Computed values

Crystal  Symmetry  System  Theory  Remark  Result
TaNb3VN5 (tantalum niobium vanadium nitride)  No. 8  -3.6% (001) biaxial strain  PBEsol  -  density of states within about 0.2 eV of the Fermi energy 0.138 states/eV per atom; strain energy 66.42 meV/atom; average in-plane normal stress (+ tensile, − compressive) -30.35 GPa
Mn6AlBSb  P-6  spins ferromagnetic  SCAN  -  density of states within about 0.2 eV of the Fermi energy 0.584 states/eV per atom; spin polarization near the Fermi level -25.24 %; maximum atom-resolved spin moment 3.174 μ_B
HfZrSn2Te8 (hafnium zirconium tin telluride)  -  2D slab  WC  -  density of states within about 0.2 eV of the Fermi energy 0.391 states/eV per atom
Zr2WVN4  Cm  -  rev-vdW-DF2  -  density of states within about 0.2 eV of the Fermi energy 0.419 states/eV per atom
intermetallic KInSn  No. 216  -  SCAN  doubtful  density of states within about 0.2 eV of the Fermi energy 0.087 states/eV per atom
NbMo  Imma  -  PBE  -  density of states within about 0.2 eV of the Fermi energy 0.615 states/eV per atom; mean magnitude of the group velocity on the Fermi surface 6.718 10⁵ m/s; shear modulus (VRH average) 81.38 GPa; aggregate Young's modulus Y (VRH) 216.8 GPa; orientationally averaged unscreened plasma frequency 7.215 eV; direction-averaged ρλ 7.524 10⁻¹⁶ Ω m²
rock salt TiN  -  -  WC  -  density of states within about 0.2 eV of the Fermi energy 0.422 states/eV per atom; mean magnitude of the group velocity on the Fermi surface 7.075 10⁵ m/s
Hg2PBr  No. 166  -  PBE  -  density of states within about 0.2 eV of the Fermi energy 0.331 states/eV per atom; mean magnitude of the group velocity on the Fermi surface 6.102 10⁵ m/s
VMnAl2B2  Amm2  +2% biaxial strain in the (001) plane  PBEsol  -  density of states within about 0.2 eV of the Fermi energy 0.411 states/eV per atom; spin polarization near the Fermi level 20.34 %; maximum atom-resolved spin moment 1.070 μ_B; strain energy 7.744 meV/atom; average in-plane normal stress (+ tensile, − compressive) 5.904 GPa
intermetallic TiW7  No. 10  -  r²SCAN  -  density of states within about 0.2 eV of the Fermi energy 0.438 states/eV per atom
HgIn  R-3m  +2.4% biaxial strain in the (0001) plane  r²SCAN  -  density of states within about 0.2 eV of the Fermi energy 0.440 states/eV per atom; mean magnitude of the group velocity on the Fermi surface 12.79 10⁵ m/s
CSi3  No. 156  -  r²SCAN  -  density of states within about 0.2 eV of the Fermi energy 0.179 states/eV per atom; mean magnitude of the group velocity on the Fermi surface 4.813 10⁵ m/s; shear modulus (VRH average) 74.88 GPa; aggregate Young's modulus Y (VRH) 185.9 GPa; second-order elastic constant C11 184.5 GPa; second-order elastic constant C12 66.03 GPa